formula; symmetry; functional; density of states within about 0.2 eV of the Fermi level [states/eV per atom]; mean Fermi velocity [10⁵ m/s]
CuRh; #141; DFT (r2SCAN); 1.247; 2.192